Calculated properties

Crystal & Symmetry & Theory & ħω_p [eV] & Square root of the mean-square Fermi velocity [×10⁵ m/s] & ρ0λ product [×10⁻¹⁶ Ω m²] & Lowest free-carrier plasma energy [eV] & Maximum Drude plasma frequency [eV] & Product of bulk resistivity and mean free path (ρ0λ) along the optimal axis [×10⁻¹⁶ Ω m²] \\
\hline
TiVW₄ & C2/m & DFT-r2SCAN & 5.36 & 4.51 & 8.80 & 5.10 & 5.70 & 8.18 \\
SrLa14Mg & P4/mmm & DFT-r2SCAN & 2.25 & 2.31 & 24.6 & 2.16 & 2.41 & 21.6 \\
Pd₂PtAgAu₄ & P4/mmm & DFT-r2SCAN & 6.18 & 8.10 & 11.0 & 5.89 & 6.31 & 10.5 \\
YRuRh2Ga4 & R-3m & DFT-r2SCAN & 3.90 & 5.44 & 18.2 & 1.93 & 4.58 & 13.2 \\
SrZr₄Te₈ & C2/m & r2SCAN+rVV10 & 2.54 & 4.51 & 35.2 & 0.45 & 3.14 & 23.6 \\
Sc₂HfAuN & P4/mmm & DFT-r2SCAN & 2.42 & 3.06 & 31.0 & 2.36 & 2.55 & 30.9 \\
LaZrNi₂As₂ & P3̄m1 & DFT-r2SCAN & 3.24 & 3.36 & 17.3 & 2.53 & 3.54 & 15.0 \\
Ni₃Mn₃S₈ & R3̄m & DFT-r2SCAN & 2.48 & 3.04 & 27.1 & 2.42 & 2.50 & 26.7 \\